Calculated properties

Experimentally, unstrained ZnSe (F-43m) has an electron mobility of 540 cm²/(V s) (300 K, drift mobility, purest material) and a hole mobility of 28 cm²/(V s) (298 K). PBEsol on HSE06 bands + SOC predicts that zinc-blende ZnSe in F-43m (-2.4% [001] uniaxial strain) has an electron mobility (directional average, 300 K) of 809.5 cm²/(V s), an electron mobility μe in the loading direction at T = 300 K of 811.6 cm²/(V s), a mean electron mobility transverse to the applied stress at 300 K of 808.4 cm²/(V s), a Tr(μh)/3 at T = 300 K of 99.98 cm²/(V s), a μp (∥ stress, 300 K) of 129.0 cm²/(V s) and a mean transverse hole mobility μh (⊥ loading axis, T = 300 K) of 85.47 cm²/(V s).